RPBE//rev-vdW-DF2 run on the reaction Ti(N(CH3)2)2(NH2)(Cp)* → Ti(HN(CH3)2)(N(CH3)2)Cp(NH)* on N/Ti-terminated TiN(100) (remark: this method puts whole depositions too far uphill) finished: reaction energy with each species adsorbed separately = 0.27 eV